Computed values

- tetragonal NbAu$_{2}$ (space group I4/mmm): PET-OMAD-S (machine-learned potential) (remark: without LO-TO splitting) top zone-centre optical mode 202 1/cm